First-principles data

| Formula | Space group | Case | Theory | Remark | Result |
|---|---|---|---|---|---|
| LaYCu2O2S2 | P4mm | - | r2SCAN+SOC | - | Seebeck coefficient at zero doping and 900 K with 1/τ(E) ∝ DOS(E) -1029 μV K⁻¹ |
| C3H4LiN7O | P-1 | at a temperature of 300 K | r2SCAN+rVV10 | - | frequency ω at which the normalized cumulative κL of 100 nm grains reaches 50% 68 cm-1; frequency ω at which the normalized cumulative κL of 100 nm grains reaches 90% 141 cm-1 |
| CuFeCr4Se8 | F-43m | - | r2SCAN meta-GGA | - | Curie–Weiss temperature -239 K |
| YMn2O6 | P-31m | - | HSE06 hybrid DFT | - | computed band gap 0.46 eV |
| Hf4Ni3Ir | Pm | 193Ir Mössbauer parameters | r2SCAN meta-GGA | - | quadrupole splitting (QS) at the Ir site 3.64 mm/s; zz component of the Ir electric-field-gradient tensor in its principal axis system 21.2 ×10²¹ V/m²; asymmetry parameter η of the Ir EFG tensor 0.84 |
| Ba3Ir | Cmmm | - | r2SCAN+rVV10 | - | Ba 5d partial density of states at the Fermi level per eV per Ba atom 0.58; Ir 5d partial density of states at the Fermi level per eV per Ir atom 0.14 |
| enstatite (magnesium metasilicate) | - | conduction electrons | HSE06 hybrid DFT | - | 900 K Seebeck coefficient when doped to 1e+18 carriers per cubic centimeter -529 μV K⁻¹; 900 K Seebeck coefficient when doped to 1e+19 carriers per cubic centimeter -333 μV K⁻¹; 900 K Seebeck coefficient when doped to 1e+20 carriers per cubic centimeter -151 μV K⁻¹ |
| SrCrSeO6 | C2 | - | r2SCAN+SOC | - | magnetocrystalline anisotropy K 0.027 MJ/m³; magnetocrystalline anisotropy energy 0.019 meV per magnetic atom |
| Ba4Ta3VO12 | Im-3m | - | r2SCAN meta-GGA | - | TC 317 K; MFA critical temperature Tc 387 K; Curie–Weiss temperature 387 K; spin-wave stiffness coefficient 1190 meV Å²; exchange stiffness parameter 3.5 pJ/m |
| Ca2Pt3Ge | R-3m | - | r2SCAN meta-GGA | - | zz component of the Ge electric-field-gradient tensor in its principal axis system 0.51 ×10²¹ V/m²; magnitude of CQ(Ge) 2.40 MHz; highest zero-field quadrupole resonance frequency of the Ge nuclei 0.400 MHz |
| GdIrSi | Pnma | - | r2SCAN meta-GGA | - | zz component of the Ir electric-field-gradient tensor in its principal axis system -12.7 ×10²¹ V/m²; asymmetry parameter η of the Ir EFG tensor 0.96 |
| SrPdPtAl2 | P4/nmm | - | r2SCAN meta-GGA | - | zz component of the Pt electric-field-gradient tensor in its principal axis system -5.29 ×10²¹ V/m²; asymmetry parameter η of the Pt EFG tensor 0.00 |
| gadolinium bromide tungstate | P-1 | at a temperature of 300 K | r2SCAN meta-GGA | - | median heat-carrier MFP 5.4 nm; median τph (heat carriers) 3.6 ps |
| GaAlN2 | P3m1 | Mg on Ga's site, in the growth that favours it most | r2SCAN with HSE06 band edges | further charges may be stable | ΔHf (EF = E_VBM + Eg/2) 0.78 eV |
| zinc monoxide | P3m1 | - | r2SCAN meta-GGA | - | root-mean-square displacement of zinc along the c axis at 298 K 0.088 Å; rms vibrational amplitude of zinc in a direction perpendicular to c at 298 K 0.086 Å; root-mean-square displacement of oxygen along the c axis at 298 K 0.085 Å; rms vibrational amplitude of oxygen in a direction perpendicular to c at 298 K 0.084 Å |
| Ba2TmNbO6 | Fm-3m | W incorporated on the Nb sublattice, growth conditions most conducive to defect formation | r2SCAN with HSE06 band edges | further charges may be stable | ΔEf(q = +1) with the Fermi energy at the VBM -3.61 eV; ΔEf(q = 0) with the Fermi energy at the VBM -0.04 eV; ΔEf(q = -1) with the Fermi energy at the VBM 4.57 eV |
| PbMo6S8 | R-3 | - | r2SCAN meta-GGA | - | intraband plasma frequency 0.81 eV; root-mean-square Fermi velocity 1.21 ×10⁵ m/s; electrical resistivity times electron MFP 97.0 ×10⁻¹⁶ Ω m²; lowest plasma frequency ωp 0.78 eV; Drude plasma energy (maximum over directions) 0.87 eV; resistivity–mean free path product along the best axis 88.4 ×10⁻¹⁶ Ω m² |
| I-42d ZnSiAs2(110) on P-3m1 CaMg2Bi2(0001) | - | - | r2SCAN+rVV10 with HSE06 band edges | this method missed its lab check | valence-band edge of ZnSiAs2 above that of CaMg2Bi2 -0.80 eV |
| KCr4VSe8 | P-1 | - | r2SCAN meta-GGA | - | V/N 21.9 Å^3/atom |
| BaSrAl | Cmcm | - | r2SCAN meta-GGA | - | magnitude of CQ(Sr) 16.5 MHz; highest zero-field quadrupole resonance frequency of the Sr nuclei 2.75 MHz; zz component of the Al electric-field-gradient tensor in its principal axis system -1.47 ×10²¹ V/m²; asymmetry parameter η of the Al EFG tensor 0.14; magnitude of CQ(Al) 5.20 MHz; highest zero-field quadrupole resonance frequency of the Al nuclei 1.55 MHz |
| FeRuTe4 | P2/m | - | HSE06+SOC | - | S (undoped, highest-σ direction, 600 K) 339 μV K⁻¹; S (undoped, highest-σ direction, 900 K) 278 μV K⁻¹; intrinsic thermopower along the second most conductive direction at 600 K 146 μV K⁻¹; intrinsic thermopower along the second most conductive direction at 900 K 9 μV K⁻¹; Seebeck coefficient S of the undoped material at 600 K along the principal axis of lowest conductivity 250 μV K⁻¹; Seebeck coefficient S of the undoped material at 900 K along the principal axis of lowest conductivity 226 μV K⁻¹ |
| Ti5Mn4Pd | P4/mmm | - | r2SCAN+SOC | - | magnetocrystalline anisotropy K -0.076 MJ/m³; magnetocrystalline anisotropy energy -0.033 meV per magnetic atom |
| Mg9Si5 | P63/m | holes | r2SCAN+SOC | The undoped crystal's own electrons and holes change the coefficient by 10 μV/K or more up to 10¹⁹ per cm³ at 300 K, up to 10¹⁹ at 600 K and up to 10²⁰ at 900 K, and the second set's often at heavier doping and lower temperature too. Those values, of which some even have their sign reversed, hang on the gap, and on giving electrons and holes the same relaxation time. r2SCAN usually makes a gap too narrow. HSE06 gives these bands a gap of 0.17 eV | 900 K Seebeck coefficient when doped to 1e+19 carriers per cubic centimeter 0 μV K⁻¹ |
| MgZn2WO6 | R3 | - | r2SCAN meta-GGA | - | hole Fröhlich coupling constant 3.84; hole-polaron binding energy Eb 278 meV; m_pol (holes) 6.6 m_0 |
| Sc4Co3Zn | P4/mmm | - | r2SCAN+SOC | - | μ_orb of Sc (spins ∥ c) -0.008 μ_B; orbital magnetic moment of scandium with spins along the a axis -0.007 μ_B |
| Fr5OsO6 | C2/m | - | r2SCAN meta-GGA | - | zz component of the Os electric-field-gradient tensor in its principal axis system 14.2 ×10²¹ V/m²; asymmetry parameter η of the Os EFG tensor 0.50; magnitude of CQ(Os) 294 MHz; highest zero-field quadrupole resonance frequency of the Os nuclei 153 MHz |
| NbNiTe5 | Cmcm | conduction electrons | r2SCAN+SOC | The undoped crystal's own electrons and holes change the coefficient by 10 μV/K or more up to 10²⁰ per cm³ at 300 K, up to 10²⁰ at 600 K and up to 10²¹ at 900 K, and the second set's often at heavier doping and lower temperature too. Those values hang on the overlap, and on giving electrons and holes the same relaxation time. r2SCAN can close a real gap. HSE06 gives these bands no gap | maximum power factor divided by relaxation time at 900 K 0.43 ×10¹⁰ W/(m K² s) |
| Zr4IrAu | F-43m | - | r2SCAN meta-GGA | - | magnitude of CQ(Au) 188 MHz; highest zero-field quadrupole resonance frequency of the Au nuclei 94.2 MHz |
| Y4Ga3Sn | Imm2 | - | r2SCAN meta-GGA | - | worst-axis resistivity scaling figure of merit ρ0 × λ 64.8 ×10⁻¹⁶ Ω m²; transport spin polarization Pt 0.0 % |
| Cmce CoGe2(110) on Fm-3m PbS(110) | - | - | r2SCAN+rVV10 | - | interface dipole 0.45 eV |
| CeCu2Al5 | Immm | - | r2SCAN meta-GGA | - | zz component of the Cu electric-field-gradient tensor in its principal axis system 1.16 ×10²¹ V/m²; asymmetry parameter η of the Cu EFG tensor 0.70; magnitude of CQ(Cu) 6.17 MHz; highest zero-field quadrupole resonance frequency of the Cu nuclei 3.33 MHz |
| Ag4AuAl | Cmmm | 197Au Mössbauer parameters | r2SCAN meta-GGA | - | quadrupole splitting (QS) at the Au site -1.09 mm/s; zz component of the Au electric-field-gradient tensor in its principal axis system -10.2 ×10²¹ V/m²; asymmetry parameter η of the Au EFG tensor 0.19 |